HSE06 gives a neutral Nb interstitial in Y6TaNbO14 [C2/m] (44-atom cell) a largest shift of a host atom of 0.402 Å.